freestanding (001)-oriented HfO2 thin film 6 cation layers thick, cut from the ferroelectric orthorhombic Pca2_1 phase, polar axis c, with 1 H2O taken up on each face per 26 Å² cell, faces named by its polarization as cut | r2SCAN+rVV10 (remark: not checked against measurements; the film left that phase as it relaxed, and what it became depends on the search) | mean bond length in cation layer 1 (counted from the polarization's positive face): 2.091 Å | mean bond length in cation layer 2 (counted from the polarization's positive face): 2.109 Å | mean bond length in cation layer 3 (counted from the polarization's positive face): 2.111 Å | mean bond length in cation layer 4 (counted from the polarization's positive face): 2.111 Å | mean bond length in cation layer 5 (counted from the polarization's positive face): 2.109 Å | mean bond length in cation layer 6 (counted from the polarization's positive face): 2.092 Å